DFT results

| Compound | Space group | Method | E_form [eV/atom] |
|---|---|---|---|
| trigonal HgMo2Se4 | P-3m1, No. 164 | r²SCAN | -0.6 |
| trigonal GeSb4Te4 | P-3m1, No. 164 | r2SCAN+D4 | -0.1 |